DFT results

With RPBE//rev-vdW-DF2, we obtain for adsorbed MoCl2 on Si-terminated Mo5Si3(110) (remark: the same calculation in rev-vdW-DF2 missed its lab check) a ΔEf (vs. Mo(s), HCl(g), H2(g)) of -1.56 eV. Calculations on CHOH on EtCp-precovered Ru(0001) (1.3 EtCp/nm²) (in-plane cell area 1.59 nm²) with r2SCAN+rVV10//rev-vdW-DF2 (remark: the same calculation in rev-vdW-DF2 missed its lab check on clean surfaces; an adsorbed state may be short-lived) yield a ΔE_form with CH4, H2O and H2 gases as the energy reference of 1.34 eV. Calculations on adsorbed CHCHCHCH on Al-terminated θ-CuAl2(001) with optB88-vdW//rev-vdW-DF2 (remark: the same calculation in rev-vdW-DF2 missed its lab check) yield a ΔE_form (ref. CH4(g) and H2(g)) of 4.11 eV. With DD-PBE0, we obtain for O interstitial in amorphous In-Ga-Zn-O (In:Ga:Zn = 3:1:2) (site relaxing to a peroxide at q = 0, first O: d(O–Zn) = 2.16 Å, d(O–In) = 2.21, 2.40 Å, second O: d(O–In) = 2.12, 2.25 Å, EF = E_CBM, μ_O = ½E(O2)) (remark: a learned potential made the glass; not checked against measurements, and a related check on crystals missed; a single hole may be bound too weakly; one site in one model; includes a lasting rearrangement of the glass) a formation energy in charge state -1 of -0.18 eV. With DD-PBE0, we obtain for F interstitial in amorphous In-Ga-O (In:Ga = 1:5) (fluoride site in the -1 state, F–cation distances 1.95 Å (Ga) and 2.30 Å (In), EF at the CB edge, ref. ½F2) (remark: a learned potential made the glass; not checked against measurements; one site in one model) a formation energy in charge state -1 of -3.95 eV. Calculations on cyclo[CH(O)CHCHCHCH] adsorbed on Mo(321) with RPBE//rev-vdW-DF2 (remark: the same calculation in rev-vdW-DF2 missed its lab check) yield a ΔE_form with H2O, CH4 and H2 gases as the energy reference of 5.29 eV. Calculations on an O vacancy holding one H in amorphous In-Ga-Zn oxide (In:Ga:Zn = 4:2:3) (mean over sites, Fermi level at the conduction band minimum, against ½O2 and ½H2) with HISS (remark: a learned potential made the glass; not checked against measurements) yield a formation energy in charge state +1 of 3.61 eV. Calculations on a substitutional nitrogen impurity (N_O) in amorphous In-Ga-Zn-O of composition In:Ga:Zn = 1:3:2 (at an O site with original Ga–O bond lengths of 1.85, 1.87 and 1.89 Å, EF at the CBM, referenced to ½N2 and ½O2) with DD-PBE0 (remark: a learned potential made the glass; not checked against measurements, and a related check on crystals missed; a single hole may be bound too weakly; one site in one model) yield a formation energy in charge state 0 of 4.45 eV. With HISS, we obtain for Cl interstitial in amorphous In-Zn-O (In:Zn = 5:1) (EF = E_CBM, with respect to ½Cl2, site geometry at charge -1: chloride ion, d(Cl–In) = 2.55 and 2.89 Å) (remark: a learned potential made the glass; not checked against measurements; one site in one model) a formation energy in charge state -1 of -1.55 eV. Calculations on H interstitial in amorphous In-Ga-O (In:Ga = 1:1) (9-site average, 1 In and 1 Ga neighboring the hydroxyl O, EF = EC, ½H2 reference) with DFT-HSE06 (remark: a learned potential made the glass; not checked against measurements) yield a formation energy in charge state +1 of -0.77 eV. Calculations on cyclic SiSiSi adsorbed on the Rh(211) surface with RPBE//rev-vdW-DF2 (remark: the same calculation in rev-vdW-DF2 missed its lab check; an adsorbate's atoms are at most weakly bonded to each other; some starts fell apart, so it may be short-lived) yield a ΔE_form (ref. SiH4(g) and H2(g)) of -2.34 eV. With r2SCAN+rVV10//rev-vdW-DF2, we obtain for BHN(C(CH3)(NCH3))(CH3) on a (111)-oriented Ir surface (remark: the same calculation in rev-vdW-DF2 missed its lab check; some starts fell apart, so it may be short-lived) an energy of formation from BH3(g), NH3(g), CH4(g) and H2(g) of 0.59 eV. Calculations on SiCH3 adsorbed on Si-terminated ZrSi2(021) (axes c < a < b) with rev-vdW-DF2 (remark: this method missed its lab check) yield a ΔE_form with CH4, SiH4 and H2 gases as the energy reference of -0.60 eV. With RPBE//rev-vdW-DF2, we obtain for the CH2CCH adsorbate on Co(0001) (remark: the same calculation in rev-vdW-DF2 missed its lab check) a ΔE_form (ref. CH4(g) and H2(g)) of 3.97 eV. Calculations on adsorbed SiBr3 on silicon-terminated MoSi2(10-11) (hexagonal polymorph) with optB88-vdW//rev-vdW-DF2 (remark: the same calculation in rev-vdW-DF2 missed its lab check; the surface itself rearranges) yield a ΔE_form with HBr, SiH4 and H2 gases as the energy reference of -3.29 eV. With HSE06 (relaxed in HSE06), we obtain for F on O's site in amorphous In-Zn oxide (In:Zn = 1:1) (at an O site originally bonded to Zn at 1.95 Å, In at 2.07 Å, Zn at 2.08 Å, In at 2.14 Å, Fermi level at the conduction band minimum, against ½F2 and ½O2) (remark: a learned potential made the glass; not checked against measurements; one site in one model) a formation energy in charge state +1 of -1.12 eV. With HSE06 (relaxed in HSE06), we obtain for a substitutional nitrogen impurity (N_O) in amorphous In-Ga-Zn-O of composition In:Ga:Zn = 3:2:1 (at an O site originally bonded to Ga at 1.88 Å, Zn at 2.15 Å, In at 2.17 Å, Ga at 2.25 Å, Fermi level at the conduction band minimum, against ½N2 and ½O2) (remark: a learned potential made the glass; not checked against measurements, and a related check on crystals missed; one site in one model) a formation energy in charge state +1 of 5.74 eV, a formation energy in charge state 0 of 4.50 eV and a formation energy in charge state -1 of 3.31 eV. Calculations on adsorbed CH3O on Al-terminated Al3Ti(110) with optB88-vdW//rev-vdW-DF2 (remark: the same calculation in rev-vdW-DF2 missed its lab check) yield a ΔE_form with CH4, H2O and H2 gases as the energy reference of -0.40 eV. Calculations on substitutional N on the O site in amorphous In-Zn-O (In:Zn = 1:3) (replacing O that was bonded to Zn at 1.93, 1.96 and 2.19 Å and In at 2.17 Å, Fermi energy at the conduction band edge, with respect to ½N2 and ½O2) with DD-PBE0 (remark: a learned potential made the glass; not checked against measurements, and a related check on crystals missed; a single hole may be bound too weakly; one site in one model) yield a formation energy in charge state 0 of 4.49 eV. With RPBE//rev-vdW-DF2, we obtain for NH adsorbed on Sc/Si-terminated ScSi(010) (axes c < a < b) (remark: the same calculation in rev-vdW-DF2 missed its lab check; the program warned about an electronic state) a ΔE_form (ref. NH3(g) and H2(g)) of -0.01 eV. With optB88-vdW//rev-vdW-DF2, we obtain for the COH adsorbate on a Ni/Si-terminated NiSi(010) slab (bulk axes b < a < c) (remark: the same calculation in rev-vdW-DF2 missed its lab check) a ΔE_form with CH4, H2O and H2 gases as the energy reference of 1.76 eV. With rev-vdW-DF2, we obtain for CH3N on Al/Co-terminated CoAl(110) (remark: this method missed its lab check) a ΔE_form with CH4, NH3 and H2 gases as the energy reference of 0.24 eV. Calculations on interstitial O in amorphous In-Ga-Zn oxide (In:Ga:Zn = 1:1:4) (at a site where it rests at charge 0 as a peroxide ion, with O bonded to Zn at 2.00 Å, In at 2.23 Å, and O bonded to Zn at 1.97 Å, Zn at 1.98 Å, Fermi level at the conduction band minimum, against ½O2) with DD-PBE0 (remark: a learned potential made the glass; not checked against measurements, and a related check on crystals missed; a single hole may be bound too weakly; one site in one model; includes a lasting rearrangement of the glass; a lower form of another sort isn't counted) yield a formation energy in charge state -1 of -0.36 eV. Calculations on O interstitial in amorphous In-Ga-Zn-O (In:Ga:Zn = 1:4:1) (at a site where it rests at charge 0 as a peroxide ion, with O bonded to Ga at 1.85 Å, and O bonded to Ga at 1.87 Å, Ga at 2.26 Å, Fermi level at the conduction band minimum, against ½O2) with DFT-HSE06 (remark: a learned potential made the glass; not checked against measurements, and a related check on crystals missed; one site in one model; includes a lasting rearrangement of the glass) yield a formation energy in charge state -2 of -1.84 eV.